DFT results

Q: What does r2SCAN meta-GGA give for rhombohedral perovskite cesium germanium trichloride?
A: The volume per atom is 32 Å3/atom.

Q: What does r2SCAN meta-GGA give for MgZnS2 (space group R3m)?
A: The volume per atom is 21 Å3/atom.